Calculated properties

With RPBE, we obtain for the C54 TiSi$_2$ (113) twin boundary with Ta substituting for Ti (1.4 solute atoms per square nanometre, a-axis shortest, c-axis longest) (remark: not checked against measurements; the solute's site lies off the boundary plane) a segregation energy at the most favourable site relative to the corresponding bulk TiSi$_2$ site, negative if bound of 0.11 eV.